Relaxed structures from a DFT study of Ge on Rh's site at the 1/2⟨110⟩ edge dislocation in Rh (Fm-3m)

They can include metastable forms and reference structures, such as a clean host or a free molecule. Learned potentials proposed many of the starting structures, and made any amorphous part.

The defect in the dipole's cell (GeRh743), relaxed in PBEsol with the first 500 atoms held:
744
Lattice="41.6992 0 0 0.0692 26.1953 2.3156 0 0 9.2623" pbc="T T T"
Rh 16.78 1.034 0.742
Rh 36.153 1.019 0.745
Rh 14 1.176 0.719
Rh 38.925 1.153 0.724
Rh 0.006 1.285 0.7
Rh 11.214 1.309 0.691
Rh 2.791 1.379 0.671
Rh 5.601 1.407 0.656
Rh 8.422 1.389 0.664
Rh 30.493 7.317 0.715
Rh 33.156 7.396 0.716
Rh 35.806 7.503 0.72
Rh 38.43 7.634 0.739
Rh 25.084 0.738 0.801
Rh 27.861 0.737 0.801
Rh 22.314 0.795 0.788
Rh 30.628 0.792 0.788
Rh 19.55 0.901 0.766
Rh 33.389 0.894 0.767
Rh 14.578 7.658 0.751
Rh 12.017 7.824 0.811
Rh 41.007 7.792 0.788
Rh 1.848 7.905 0.868
Rh 4.384 7.889 0.949
Rh 9.481 7.899 0.9
Rh 6.939 7.875 0.963
Rh 7.033 3.547 1.344
Rh 12.718 3.399 1.441
Rh 1.308 3.503 1.411
Rh 9.903 3.521 1.391
Rh 4.162 3.551 1.354
Rh 23.738 2.932 1.529
Rh 26.478 2.904 1.532
Rh 29.216 2.93 1.529
Rh 20.998 3.008 1.517
Rh 31.953 3.004 1.519
Rh 18.252 3.119 1.499
Rh 34.696 3.109 1.502
Rh 37.447 3.234 1.481
Rh 15.493 3.253 1.474
Rh 40.213 3.371 1.452
Rh 31.776 9.541 1.483
Rh 34.407 9.638 1.492
Rh 37.022 9.764 1.509
Rh 13.395 9.936 1.548
Rh 39.62 9.91 1.537
Rh 34.248 16.243 1.51
Rh 36.844 16.389 1.54
Rh 0.509 10.043 1.577
Rh 3.093 10.103 1.615
Rh 5.663 10.103 1.632
Rh 8.229 10.099 1.623
Rh 10.809 10.058 1.59
Rh 39.457 16.518 1.558
Rh 0.388 16.619 1.567
Rh 10.941 16.633 1.568
Rh 3.026 16.684 1.574
Rh 5.665 16.708 1.577
Rh 8.304 16.691 1.575
Rh 5.607 5.671 1.94
Rh 2.731 5.662 2.002
Rh 8.459 5.662 1.965
Rh 11.401 5.601 2.108
Rh 16.992 5.339 2.244
Rh 35.967 5.327 2.25
Rh 14.24 5.472 2.208
Rh 38.702 5.452 2.223
Rh 41.498 5.583 2.156
Rh 7.062 25.436 2.25
Rh 22.426 5.138 2.272
Rh 25.132 5.09 2.277
Rh 27.836 5.09 2.277
Rh 30.541 5.136 2.273
Rh 19.714 5.225 2.262
Rh 33.25 5.219 2.264
Rh 33.052 11.78 2.257
Rh 35.662 11.901 2.276
Rh 38.263 12.043 2.299
Rh 12.157 12.201 2.336
Rh 40.862 12.181 2.328
Rh 35.438 18.519 2.309
Rh 38.056 18.652 2.33
Rh 1.667 18.846 2.336
Rh 40.704 18.763 2.335
Rh 4.334 18.893 2.336
Rh 7.002 18.897 2.336
Rh 9.669 18.858 2.336
Rh 34.92 25 2.33
Rh 37.693 25.135 2.309
Rh 15.367 25.154 2.306
Rh 12.598 25.284 2.283
Rh 40.458 25.262 2.287
Rh 1.52 25.368 2.266
Rh 4.286 25.429 2.251
Rh 9.834 25.385 2.261
Rh 1.765 12.274 2.36
Rh 4.365 12.309 2.383
Rh 6.959 12.308 2.386
Rh 9.555 12.281 2.368
Rh 29.353 24.784 2.384
Rh 32.139 24.871 2.355
Rh 15.391 1.105 3.046
Rh 37.538 1.086 3.05
Rh 12.607 1.247 3.021
Rh 40.314 1.221 3.028
Rh 1.398 1.339 3
Rh 4.191 1.401 2.976
Rh 7.014 1.404 2.972
Rh 9.82 1.358 2.991
Rh 29.16 7.291 3.031
Rh 31.826 7.352 3.031
Rh 34.484 7.447 3.033
Rh 15.878 7.583 3.05
Rh 37.122 7.566 3.042
Rh 34.305 14.039 3.05
Rh 26.473 0.73 3.118
Rh 20.932 0.843 3.093
Rh 23.698 0.76 3.112
Rh 29.246 0.758 3.112
Rh 32.009 0.839 3.093
Rh 18.166 0.966 3.069
Rh 34.77 0.955 3.071
Rh 13.291 7.742 3.093
Rh 39.725 7.71 3.074
Rh 0.58 7.864 3.14
Rh 36.904 14.182 3.078
Rh 39.507 14.319 3.099
Rh 0.423 14.427 3.116
Rh 10.9 14.44 3.12
Rh 3.044 14.491 3.131
Rh 5.663 14.512 3.139
Rh 8.281 14.496 3.134
Rh 36.52 20.767 3.131
Rh 39.245 20.887 3.111
Rh 0.26 20.987 3.099
Rh 11.084 21.003 3.098
Rh 2.967 21.057 3.092
Rh 5.671 21.086 3.089
Rh 8.376 21.067 3.091
Rh 3.115 7.908 3.229
Rh 10.748 7.88 3.169
Rh 33.753 20.635 3.176
Rh 5.66 7.875 3.282
Rh 8.213 7.888 3.255
Rh 2.727 3.541 3.696
Rh 5.598 3.55 3.658
Rh 8.47 3.543 3.677
Rh 11.318 3.47 3.736
Rh 25.108 2.911 3.847
Rh 27.847 2.91 3.847
Rh 22.369 2.965 3.84
Rh 30.584 2.962 3.841
Rh 19.627 3.06 3.824
Rh 33.324 3.054 3.827
Rh 16.875 3.184 3.803
Rh 36.07 3.17 3.808
Rh 14.108 3.325 3.774
Rh 38.828 3.302 3.783
Rh 41.604 3.441 3.75
Rh 33.093 9.586 3.803
Rh 35.717 9.698 3.815
Rh 38.323 9.835 3.837
Rh 35.545 16.317 3.842
Rh 1.567 23.199 3.843
Rh 9.782 23.215 3.841
Rh 4.304 23.256 3.836
Rh 7.043 23.263 3.835
Rh 12.102 10.006 3.884
Rh 40.914 9.983 3.872
Rh 1.802 10.084 3.913
Rh 4.38 10.106 3.942
Rh 6.945 10.101 3.946
Rh 9.517 10.087 3.924
Rh 38.149 16.457 3.866
Rh 40.77 16.573 3.879
Rh 1.706 16.656 3.886
Rh 4.346 16.701 3.892
Rh 6.985 16.704 3.892
Rh 9.623 16.667 3.887
Rh 32.239 22.713 3.938
Rh 35.018 22.852 3.903
Rh 37.778 22.985 3.877
Rh 12.524 23.124 3.856
Rh 40.526 23.104 3.858
Rh 9.921 5.642 4.338
Rh 4.181 5.672 4.271
Rh 7.027 5.668 4.258
Rh 1.252 5.631 4.398
Rh 15.623 5.404 4.545
Rh 12.839 5.542 4.488
Rh 40.089 5.519 4.515
Rh 23.779 5.109 4.591
Rh 26.484 5.084 4.593
Rh 29.188 5.107 4.591
Rh 21.071 5.178 4.583
Rh 31.895 5.173 4.585
Rh 18.355 5.279 4.57
Rh 34.607 5.27 4.573
Rh 37.33 5.388 4.554
Rh 34.359 11.836 4.581
Rh 36.964 11.971 4.602
Rh 39.562 12.115 4.629
Rh 34.145 18.441 4.602
Rh 36.742 18.589 4.638
Rh 39.378 18.711 4.65
Rh 16.755 25.083 4.633
Rh 36.308 25.068 4.635
Rh 13.981 25.221 4.61
Rh 39.076 25.2 4.614
Rh 0.14 25.319 4.592
Rh 11.216 25.34 4.587
Rh 2.901 25.405 4.573
Rh 5.673 25.44 4.565
Rh 8.449 25.417 4.569
Rh 0.464 12.235 4.659
Rh 10.856 12.248 4.668
Rh 3.066 12.298 4.689
Rh 5.662 12.311 4.703
Rh 8.256 12.3 4.695
Rh 0.334 18.808 4.651
Rh 11.001 18.823 4.651
Rh 3 18.874 4.652
Rh 5.669 18.9 4.652
Rh 8.336 18.883 4.652
Rh 30.748 24.82 4.686
Rh 33.53 24.933 4.658
Rh 0.006 1.285 5.331
Rh 11.214 1.309 5.322
Rh 2.791 1.379 5.302
Rh 5.601 1.407 5.287
Rh 8.422 1.389 5.295
Rh 30.493 7.317 5.347
Rh 33.156 7.396 5.347
Rh 25.084 0.738 5.432
Rh 27.861 0.737 5.432
Rh 22.314 0.795 5.419
Rh 30.628 0.792 5.419
Rh 19.55 0.901 5.397
Rh 33.389 0.894 5.398
Rh 16.78 1.034 5.373
Rh 36.153 1.019 5.376
Rh 14 1.176 5.35
Rh 38.925 1.153 5.355
Rh 35.806 7.503 5.351
Rh 38.43 7.634 5.37
Rh 14.578 7.658 5.382
Rh 12.017 7.824 5.443
Rh 41.007 7.792 5.419
Rh 35.604 14.11 5.38
Rh 38.204 14.253 5.405
Rh 40.813 14.378 5.423
Rh 1.733 14.465 5.44
Rh 9.59 14.474 5.443
Rh 37.885 20.829 5.435
Rh 40.603 20.94 5.42
Rh 1.614 21.026 5.41
Rh 9.729 21.04 5.409
Rh 12.44 20.958 5.419
Rh 4.32 21.077 5.406
Rh 7.023 21.083 5.405
Rh 1.848 7.905 5.5
Rh 9.481 7.899 5.531
Rh 4.354 14.506 5.452
Rh 6.972 14.509 5.454
Rh 35.145 20.702 5.464
Rh 4.384 7.889 5.58
Rh 6.939 7.875 5.594
Rh 1.308 3.503 6.042
Rh 7.033 3.547 5.975
Rh 9.903 3.521 6.022
Rh 4.162 3.551 5.985
Rh 20.998 3.008 6.148
Rh 18.252 3.119 6.13
Rh 34.696 3.109 6.133
Rh 37.447 3.234 6.112
Rh 15.493 3.252 6.105
Rh 12.718 3.399 6.072
Rh 40.213 3.371 6.083
Rh 31.776 9.541 6.114
Rh 34.407 9.638 6.123
Rh 37.022 9.764 6.14
Rh 34.248 16.243 6.141
Rh 5.673 23.266 6.15
Rh 23.738 2.932 6.16
Rh 26.478 2.904 6.163
Rh 29.216 2.93 6.161
Rh 31.953 3.004 6.15
Rh 13.395 9.936 6.179
Rh 39.62 9.91 6.169
Rh 0.509 10.043 6.208
Rh 3.093 10.103 6.246
Rh 10.809 10.058 6.221
Rh 36.844 16.389 6.171
Rh 39.457 16.518 6.189
Rh 0.388 16.619 6.198
Rh 10.941 16.633 6.199
Rh 3.026 16.684 6.205
Rh 5.665 16.708 6.208
Rh 8.304 16.691 6.206
Rh 33.633 22.782 6.235
Rh 36.4 22.92 6.205
Rh 39.153 23.047 6.183
Rh 13.897 23.066 6.181
Rh 0.198 23.155 6.166
Rh 2.935 23.233 6.154
Rh 8.413 23.245 6.153
Rh 11.152 23.174 6.163
Rh 5.663 10.103 6.263
Rh 8.229 10.099 6.254
Rh 2.731 5.662 6.633
Rh 5.607 5.671 6.571
Rh 8.459 5.662 6.597
Rh 11.401 5.601 6.739
Rh 14.24 5.472 6.839
Rh 41.498 5.583 6.787
Rh 22.426 5.138 6.903
Rh 25.132 5.09 6.908
Rh 27.836 5.09 6.908
Rh 30.541 5.136 6.904
Rh 19.714 5.225 6.893
Rh 33.25 5.219 6.895
Rh 16.992 5.339 6.875
Rh 35.967 5.327 6.881
Rh 38.702 5.452 6.854
Rh 33.052 11.78 6.888
Rh 35.662 11.901 6.907
Rh 38.263 12.043 6.93
Rh 35.438 18.519 6.94
Rh 37.693 25.135 6.94
Rh 15.367 25.154 6.937
Rh 12.598 25.284 6.914
Rh 40.458 25.262 6.919
Rh 1.52 25.368 6.897
Rh 4.286 25.429 6.883
Rh 7.062 25.436 6.881
Rh 9.834 25.385 6.892
Rh 12.157 12.201 6.967
Rh 40.862 12.181 6.959
Rh 1.765 12.274 6.991
Rh 4.365 12.309 7.014
Rh 6.959 12.308 7.017
Rh 9.555 12.281 6.999
Rh 38.056 18.652 6.961
Rh 1.667 18.846 6.967
Rh 40.704 18.763 6.967
Rh 4.334 18.893 6.967
Rh 7.002 18.897 6.967
Rh 9.669 18.858 6.967
Rh 29.353 24.784 7.015
Rh 32.139 24.871 6.986
Rh 34.92 25 6.961
Rh 1.398 1.339 7.631
Rh 4.191 1.401 7.607
Rh 7.014 1.404 7.603
Rh 9.82 1.358 7.622
Rh 26.473 0.73 7.749
Rh 20.932 0.843 7.724
Rh 23.698 0.76 7.743
Rh 29.246 0.758 7.742
Rh 32.009 0.839 7.724
Rh 18.166 0.966 7.7
Rh 34.77 0.955 7.702
Rh 15.391 1.105 7.677
Rh 37.538 1.086 7.681
Rh 12.607 1.247 7.652
Rh 40.314 1.221 7.659
Rh 29.16 7.291 7.662
Rh 31.826 7.352 7.662
Rh 34.484 7.447 7.663
Rh 15.878 7.583 7.681
Rh 37.122 7.566 7.673
Rh 13.291 7.742 7.723
Rh 39.725 7.71 7.705
Rh 34.305 14.039 7.682
Rh 36.904 14.182 7.709
Rh 39.507 14.319 7.73
Rh 0.423 14.427 7.747
Rh 39.245 20.887 7.742
Rh 0.26 20.987 7.73
Rh 11.084 21.003 7.729
Rh 2.967 21.057 7.723
Rh 5.671 21.086 7.721
Rh 8.376 21.067 7.722
Rh 0.58 7.864 7.771
Rh 10.748 7.88 7.8
Rh 10.9 14.44 7.751
Rh 3.044 14.491 7.762
Rh 5.663 14.512 7.77
Rh 8.281 14.496 7.765
Rh 33.753 20.635 7.808
Rh 36.52 20.767 7.763
Rh 3.115 7.909 7.86
Rh 5.66 7.875 7.913
Rh 8.213 7.888 7.885
Rh 2.727 3.541 8.327
Rh 5.598 3.55 8.288
Rh 8.47 3.543 8.308
Rh 16.874 3.183 8.434
Rh 36.07 3.17 8.439
Rh 14.108 3.325 8.405
Rh 38.828 3.302 8.414
Rh 41.604 3.441 8.381
Rh 11.318 3.469 8.366
Rh 33.093 9.586 8.434
Rh 35.717 9.698 8.446
Rh 25.108 2.911 8.478
Rh 27.847 2.91 8.478
Rh 22.369 2.965 8.471
Rh 30.584 2.962 8.472
Rh 19.627 3.06 8.455
Rh 33.324 3.054 8.457
Rh 38.323 9.835 8.468
Rh 12.102 10.006 8.515
Rh 40.914 9.983 8.503
Rh 1.802 10.084 8.544
Rh 35.545 16.317 8.473
Rh 38.149 16.457 8.497
Rh 40.77 16.573 8.51
Rh 1.706 16.656 8.517
Rh 4.346 16.701 8.523
Rh 6.985 16.704 8.523
Rh 9.623 16.667 8.518
Rh 35.018 22.852 8.534
Rh 37.778 22.985 8.508
Rh 12.524 23.124 8.487
Rh 40.526 23.104 8.489
Rh 1.567 23.199 8.474
Rh 9.782 23.215 8.472
Rh 4.304 23.256 8.467
Rh 7.043 23.263 8.466
Rh 4.38 10.106 8.573
Rh 6.945 10.101 8.577
Rh 9.517 10.087 8.555
Rh 32.239 22.713 8.569
Rh 4.181 5.672 8.902
Rh 7.027 5.668 8.889
Rh 1.251 5.631 9.029
Rh 9.921 5.642 8.969
Rh 12.839 5.542 9.119
Rh 40.089 5.519 9.145
Rh 23.779 5.109 9.221
Rh 26.484 5.084 9.224
Rh 29.188 5.107 9.222
Rh 21.071 5.178 9.214
Rh 31.895 5.173 9.216
Rh 18.355 5.279 9.201
Rh 34.607 5.27 9.204
Rh 15.623 5.404 9.176
Rh 37.33 5.388 9.185
Rh 34.359 11.836 9.212
Rh 36.964 11.971 9.233
Rh 34.145 18.441 9.233
Rh 13.981 25.221 9.241
Rh 39.076 25.2 9.245
Rh 0.14 25.319 9.223
Rh 11.216 25.34 9.218
Rh 2.901 25.405 9.204
Rh 5.673 25.44 9.196
Rh 8.449 25.417 9.2
Rh 39.562 12.115 9.259
Rh 0.464 12.235 9.29
Rh 10.856 12.248 9.299
Rh 3.066 12.298 9.32
Rh 5.662 12.311 9.334
Rh 8.256 12.3 9.326
Rh 36.742 18.589 9.269
Rh 39.378 18.711 9.28
Rh 0.334 18.808 9.282
Rh 11.001 18.823 9.282
Rh 3 18.874 9.282
Rh 5.669 18.9 9.283
Rh 8.336 18.883 9.282
Rh 30.748 24.82 9.317
Rh 33.53 24.933 9.288
Rh 16.755 25.083 9.264
Rh 36.308 25.068 9.266
Rh 35.604 14.11 10.011
Rh 38.204 14.253 10.035
Rh 1.614 21.026 10.041
Rh 9.729 21.04 10.04
Rh 12.44 20.958 10.05
Rh 4.32 21.078 10.036
Rh 7.023 21.083 10.036
Rh 40.813 14.378 10.054
Rh 1.733 14.465 10.071
Rh 4.354 14.506 10.083
Rh 6.972 14.509 10.085
Rh 9.59 14.474 10.074
Rh 35.145 20.702 10.095
Rh 37.885 20.829 10.066
Rh 40.603 20.94 10.051
Rh 36.4 22.92 10.836
Rh 39.153 23.047 10.813
Rh 13.897 23.066 10.812
Rh 0.198 23.155 10.796
Rh 2.935 23.233 10.785
Rh 8.413 23.245 10.784
Rh 11.152 23.174 10.794
Rh 5.673 23.266 10.781
Rh 33.633 22.782 10.866
Rh 22.492 7.318 0.715
Rh 25.158 7.275 0.715
Rh 27.826 7.275 0.715
Rh 19.831 7.401 0.717
Rh 17.188 7.516 0.725
Rh 23.929 16.073 1.421
Rh 29.076 16.067 1.432
Rh 21.223 9.542 1.485
Rh 23.861 9.48 1.477
Rh 26.499 9.462 1.474
Rh 29.138 9.482 1.477
Rh 18.597 9.648 1.496
Rh 15.987 9.782 1.516
Rh 21.359 16.119 1.474
Rh 31.66 16.115 1.468
Rh 18.778 16.253 1.51
Rh 16.18 16.405 1.541
Rh 13.569 16.535 1.557
Rh 25.234 18.299 2.085
Rh 27.788 18.286 2.091
Rh 22.575 11.691 2.249
Rh 25.193 11.664 2.229
Rh 27.812 11.663 2.228
Rh 30.432 11.699 2.24
Rh 22.692 18.275 2.158
Rh 30.327 18.262 2.17
Rh 20.154 18.367 2.241
Rh 19.96 11.787 2.259
Rh 17.351 11.915 2.278
Rh 14.754 12.064 2.305
Rh 32.866 18.359 2.254
Rh 17.591 18.529 2.302
Rh 14.975 18.67 2.328
Rh 12.33 18.78 2.334
Rh 18.147 25.011 2.329
Rh 23.722 24.788 2.383
Rh 26.542 24.766 2.396
Rh 20.932 24.875 2.356
Rh 23.824 7.291 3.031
Rh 26.492 7.269 3.03
Rh 21.16 7.356 3.032
Rh 18.507 7.455 3.035
Rh 21.311 13.931 3.023
Rh 23.91 13.874 2.994
Rh 26.504 13.862 2.976
Rh 29.101 13.869 2.989
Rh 31.704 13.924 3.018
Rh 18.713 14.048 3.049
Rh 16.116 14.198 3.079
Rh 13.514 14.337 3.101
Rh 16.528 20.782 3.133
Rh 13.799 20.906 3.11
Rh 19.302 20.644 3.186
Rh 22.208 20.538 3.326
Rh 30.873 20.53 3.304
Rh 25.117 20.507 3.417
Rh 27.956 20.498 3.414
Rh 25.23 16.072 3.731
Rh 27.794 16.066 3.734
Rh 22.541 9.511 3.794
Rh 25.18 9.466 3.79
Rh 27.818 9.467 3.79
Rh 30.458 9.506 3.795
Rh 19.908 9.592 3.805
Rh 17.29 9.712 3.821
Rh 14.69 9.858 3.846
Rh 22.652 16.09 3.759
Rh 30.368 16.08 3.763
Rh 20.063 16.179 3.804
Rh 32.955 16.172 3.805
Rh 17.476 16.329 3.841
Rh 14.876 16.473 3.865
Rh 12.256 16.589 3.879
Rh 20.826 22.716 3.941
Rh 18.04 22.863 3.904
Rh 15.275 23.003 3.876
Rh 23.67 22.632 3.998
Rh 26.542 22.623 4.024
Rh 29.41 22.625 3.992
Rh 23.96 18.284 4.429
Rh 26.512 18.297 4.396
Rh 29.061 18.265 4.442
Rh 26.504 11.659 4.542
Rh 29.122 11.675 4.549
Rh 21.423 18.298 4.512
Rh 31.595 18.294 4.53
Rh 21.265 11.738 4.57
Rh 23.886 11.676 4.555
Rh 31.743 11.733 4.564
Rh 18.652 11.847 4.583
Rh 16.051 11.988 4.606
Rh 13.455 12.137 4.636
Rh 18.88 18.446 4.596
Rh 16.288 18.604 4.634
Rh 13.655 18.728 4.648
Rh 22.326 24.823 4.687
Rh 25.128 24.77 4.708
Rh 27.953 24.768 4.708
Rh 19.539 24.94 4.657
Rh 22.491 7.32 5.346
Rh 25.159 7.275 5.346
Rh 27.825 7.277 5.347
Rh 19.831 7.402 5.348
Rh 22.612 13.895 5.316
Rh 25.211 13.863 5.297
Rh 27.802 13.862 5.297
Rh 30.402 13.889 5.317
Rh 33.005 13.975 5.35
Rh 17.189 7.518 5.356
Rh 20.01 13.981 5.353
Rh 17.416 14.123 5.383
Rh 14.817 14.271 5.407
Rh 12.208 14.394 5.426
Rh 15.161 20.847 5.435
Rh 32.338 20.574 5.54
Rh 17.907 20.713 5.468
Rh 20.737 20.579 5.558
Rh 23.684 20.521 5.703
Rh 26.535 20.501 5.741
Rh 29.399 20.505 5.693
Rh 26.503 16.068 6.044
Rh 21.224 9.541 6.115
Rh 23.859 9.479 6.108
Rh 26.497 9.466 6.106
Rh 29.138 9.482 6.108
Rh 18.599 9.653 6.129
Rh 15.988 9.782 6.147
Rh 21.371 16.126 6.103
Rh 23.94 16.078 6.05
Rh 29.078 16.066 6.059
Rh 31.661 16.115 6.099
Rh 18.781 16.248 6.136
Rh 16.181 16.404 6.168
Rh 13.57 16.535 6.188
Rh 19.429 22.787 6.236
Rh 16.656 22.935 6.205
Rh 25.108 22.629 6.332
Rh 27.976 22.62 6.331
Rh 22.238 22.661 6.283
Rh 30.834 22.655 6.277
Rh 25.231 18.295 6.72
Rh 27.788 18.28 6.727
Rh 22.691 18.296 6.778
Rh 30.328 18.262 6.8
Rh 22.575 11.7 6.875
Rh 25.197 11.656 6.86
Rh 27.813 11.662 6.86
Rh 30.433 11.698 6.871
Rh 19.956 11.781 6.889
Rh 17.35 11.915 6.91
Rh 14.754 12.064 6.936
Rh 20.157 18.363 6.878
Rh 32.866 18.36 6.886
Rh 17.592 18.527 6.936
Rh 14.976 18.67 6.958
Rh 12.331 18.78 6.966
Rh 23.723 24.789 7.016
Rh 26.541 24.765 7.026
Rh 20.932 24.876 6.987
Rh 18.147 25.011 6.96
Rh 23.909 13.871 7.621
Rh 26.504 13.861 7.607
Rh 29.101 13.868 7.619
Rh 31.703 13.925 7.649
Rh 23.824 7.292 7.662
Rh 26.492 7.269 7.661
Rh 21.16 7.356 7.663
Rh 18.507 7.455 7.666
Rh 21.314 13.926 7.651
Rh 18.715 14.05 7.681
Rh 16.118 14.198 7.71
Rh 13.515 14.338 7.733
Rh 13.799 20.905 7.742
Rh 19.307 20.642 7.817
Rh 16.529 20.782 7.764
Rh 30.874 20.53 7.935
Rh 22.22 20.541 7.962
Rh 25.116 20.506 8.049
Rh 27.957 20.498 8.044
Rh 22.541 9.51 8.427
Rh 25.179 9.465 8.422
Rh 27.818 9.466 8.422
Rh 30.457 9.507 8.427
Rh 19.908 9.589 8.437
Ge 22.654 16.081 8.39
Rh 25.199 16.069 8.362
Rh 27.787 16.065 8.365
Rh 30.358 16.08 8.393
Rh 20.095 16.177 8.435
Rh 32.951 16.172 8.436
Rh 17.289 9.711 8.452
Rh 14.689 9.858 8.477
Rh 17.485 16.329 8.471
Rh 14.887 16.472 8.495
Rh 12.26 16.589 8.51
Rh 18.04 22.863 8.534
Rh 15.275 23.003 8.507
Rh 23.671 22.635 8.63
Rh 29.409 22.625 8.623
Rh 20.827 22.717 8.57
Rh 26.542 22.623 8.655
Rh 26.511 18.296 9.027
Rh 21.435 18.306 9.146
Rh 23.959 18.283 9.062
Rh 29.061 18.266 9.073
Rh 21.267 11.735 9.197
Rh 23.884 11.674 9.181
Rh 26.501 11.659 9.173
Rh 29.121 11.676 9.181
Rh 31.743 11.734 9.195
Rh 18.654 11.847 9.214
Rh 16.052 11.988 9.238
Rh 31.594 18.293 9.161
Rh 18.881 18.445 9.226
Rh 13.455 12.137 9.267
Rh 16.288 18.605 9.266
Rh 13.657 18.728 9.278
Rh 22.326 24.824 9.318
Rh 25.13 24.77 9.34
Rh 27.953 24.768 9.339
Rh 19.539 24.94 9.288
Rh 25.206 13.862 9.928
Rh 27.8 13.865 9.925
Rh 30.401 13.889 9.949
Rh 22.61 13.88 9.96
Rh 20.011 13.981 9.982
Rh 33.005 13.975 9.981
Rh 17.415 14.125 10.011
Rh 14.817 14.271 10.038
Rh 12.208 14.395 10.057
Rh 17.908 20.714 10.099
Rh 15.161 20.847 10.067
Rh 20.726 20.587 10.189
Rh 32.337 20.573 10.171
Rh 23.677 20.517 10.339
Rh 29.399 20.504 10.324
Rh 26.533 20.503 10.369
Rh 26.501 16.073 10.679
Rh 16.656 22.935 10.836
Rh 22.238 22.661 10.915
Rh 30.833 22.655 10.909
Rh 19.433 22.787 10.868
Rh 25.108 22.628 10.966
Rh 27.976 22.62 10.963
